First-principles data

Task: estimate the DFT (r2SCAN) result for He_i migration in Al3 Nb1 (I4/mmm) (at the highest-energy saddle point for 3D diffusion, He coordinated by 1 Nb and 2 Al).
Answer: He Bader charge -0.24 e and V_Bader(He) 4.2 Å³

Q: What does r²SCAN+rVV10 give for one He atom in amorphous-phase La2Si2O7 (at one cell's bottleneck, in a ring of 3 La, 1 Si and 4 O atoms, centred 1.54 Å from the nearest atom of the undisturbed glass, closest contact He to O 2.30 Å, at the transition state) (remark: a learned potential made the glass; bonds of the glass change)?
A: The net Bader charge of the helium atom is -0.03 e, the largest single-atom displacement of the glass network is 0.84 angstrom and the strain energy stored in the glass is 0.33 eV.